Computed values

The (213) surface of NbAl3 in I4/mmm (outer planes as cut: Al/Al/Al/Nb at depths of 0.0/0.4/0.7/1.1 Å, axes: 3.8 × 3.8 × 8.6 Å) was studied in rev-vdW-DF2 (remark: not checked against measurements), where its work function φ equals 4.4 eV. Within transition-state theory on ωB97M-V//r2SCAN+rVV10, the reaction Ru(cymene)(chd·H)* + H2 → Ru(chd·H)(H2)* + cymene (with further changes of bonds) on methylated amorphous SiO2 (a model of SiOCH), with 2.8 Si-CH3 and 1.4 OH per nm², carrying the product of O-H* + Ru(cymene)(chd) → O-Ru(cymene)(chd·H)* (cell footprint 1.45 nm², gas pressure set to 10 Pa) (remark: not checked against measurements; a lower path may exist; one patch of a glass that a learned potential made; other bonds change too; the slab may have a lower form; with estimated vibrations) is found to have a log10 of the net turnover frequency in s⁻¹ at 150 °C, neglecting competing reactions of -14.9, a log10 of the net turnover frequency in s⁻¹ at 250 °C, neglecting competing reactions of -11.3, a log10 of the net turnover frequency in s⁻¹ at 350 °C, neglecting competing reactions of -8.9 and a log10 of the net turnover frequency in s⁻¹ at 450 °C, neglecting competing reactions of -7.1. An O atom (bonded to 1 In, 1 Ga and 2 Zn; 3.38 Å from the defect) at an O vacancy (charge +2; the missing O was bonded to 2 In, 1 Ga and 1 Zn; nearest metals In at 2.3 Å, Zn at 2.4 Å, In at 2.5 Å, Ga at 2.8 Å and Zn at 3.3 Å) in InGaZnO4 in the amorphous phase was studied in LAK on r2SCAN geometries (remark: such values missed their lab check; a learned potential made the glass), where its ¹⁷O quadrupole coupling constant (C_Q) equals 2.75 MHz. The reaction O-H* + BCl3 → O-BCl2* + HCl on amorphous Al2O3 surface with an OH density of 7.2 nm⁻² (1.11 nm² surface unit cell) was studied in optB88-vdW//r2SCAN+rVV10 (remark: r2SCAN+rVV10 missed its lab check on barriers; a lower path may exist; includes a surface proton's move; one patch of a glass that a learned potential made; other bonds change too; the saddle may be that of another motion; the slab has a lower form), where its activation energy from the adsorbed state equals 0.68 eV. CH3CH2CH3 adsorbed on Si-terminated ZrSi2(021) (axes c < a < b) was studied in rev-vdW-DF2 (remark: this method missed its lab check), where its adsorption energy E_ads (negative = bound) equals -0.30 eV and its ΔE_f [CH4(g)/H2(g) reference] equals 1.04 eV. Within rev-vdW-DF2, the band of the bend of SiH bonded to Ge and two Si (2 modes per cell) at the reacting site after the step Si2H6(g) → Si2H5* + H* (at two bonded surface atoms (bare Ge and bare Ge)) on otherwise hydrogen-terminated Si(110) surface (1.3 nm² supercell) (remark: the product may have lower forms) is found to have an intensity-weighted mean harmonic frequency of 606 1/cm. Within transition-state theory on ωB97M-V//r2SCAN+rVV10, dimethylbis(methylcyclopentadienyl)hafnium adsorbed on a full inhibitor layer of acetic acid (bound by AcOH + NH2* → C2H3O2* + NH3; 4.3 per nm²), less one molecule per cell, on amorphous Si3N4 with 4.3 NH2 and 4.3 NH per nm² (1.16 nm² cell, gas at 10 Pa) (remark: not checked against measurements; crowded by its periodic images; one patch of a glass that a learned potential made; the slab has a lower form; with estimated vibrations) is found to have a log10 of the equilibrium fractional coverage by the intact molecule at 250 °C, ignoring reactions of -4.5. Within HSE06 + Boltzmann transport with a constant mean free path, NaBa2O in Cmme, orthorhombic (geometry optimized at the r²SCAN level, axis convention a < c < b) (remark: the same calculation in r2SCAN missed its lab check; without dispersion, so weakly bound layers or chains may lie too far apart) is found to have an initial slope dρ_H/dB of the ordinary Hall resistivity for B ∥ a at 295 K (negative if electron-like) of 5.35 ×10⁻¹⁰ m³/C, an ordinary Hall coefficient R_0 at 295 K in a weak field parallel to b (negative for electron-like carriers) of -4.67 ×10⁻¹⁰ m³/C, a weak-field ordinary Hall constant at 295 K for a c-axis field (positive if hole-like) of -5.32 ×10⁻¹⁰ m³/C and an ordinary Hall effect (OHE) coefficient averaged over orientations at 295 K (weak field, negative for electrons) of -1.54 ×10⁻¹⁰ m³/C. N on O's site in beta-Ga2O3 in C2/m (charge +2, spin 1/2, on the O site with 3 Ga at a mean 1.91 Å, about C1 symmetry, nucleus: O with 3 Ga at 1.82 to 1.94 Å, 2.84 Å from the atom with the most spin) was studied in r2SCAN on HSE06 geometries, where its eQV_zz/h at the ¹⁷O nucleus equals 6.48 MHz and its site spin magnetisation (Voronoi-cell integration) equals 0.020 electrons. Mo(NH2)Cl2* + H* → Mo(NH2)Cl* + HCl* on the Mo/N-terminated β-Mo2N(001) surface was studied in r2SCAN+rVV10//rev-vdW-DF2 (remark: this method puts whole depositions too far uphill; the program warned about an electronic state), where its reaction energy for separately adsorbed reactants and products equals 1.91 eV. Within rev-vdW-DF2//r2SCAN+rVV10, the reaction [C5H7O2]* + MoCl5 → Cl* + [C5H7O2]MoCl4* at a full inhibitor layer of acetylacetone (enol) (bound by Hacac + OH* → C5H7O2* + H2O; 2.8 per nm²), less one molecule per cell, on Cu2O(100) model of the Cu native oxide, with 5.6 bridging OH sites per nm² (1.43 nm² surface unit cell) (remark: not checked against measurements; its electronic state is in doubt) is found to have a transition-state energy relative to the separated reactants of -0.49 eV and an activation energy from the adsorbed state of 1.33 eV. Within r2SCAN+rVV10, H2 adsorbed on Ru(0001), with a quarter layer of O in hcp hollows (2×2) (coverage 0.99 per nm², intact) (remark: partly dissociated, with a bond stretched by over 18%) is found to have a surface distortion energy of 0.05 eV, a deformation energy of the adsorbate of 0.26 eV, an interaction energy of the deformed adsorbate and surface of -1.01 eV, an adsorption energy contribution from nonlocal vdW correlation of -0.09 eV, a change in zero-point vibrational energy on adsorption of 0.11 eV and a maximum adsorbate vibrational wavenumber (harmonic approximation) of 2639 1/cm.